Calculated properties

compound; space group; system; functional; result
Li3Hg2In3Se3S5; P1; -; vdW-DF2; electron effective mass m* 0.17 m_0
Mg2ZrO4; C2/m; neutral vacancy on the magnesium sublattice, supercell size: 42 atoms; DFT (r2SCAN); "net spin magnetization integrated over the cell 2 μB; largest atomic spin magnetic moment 0.544 μB"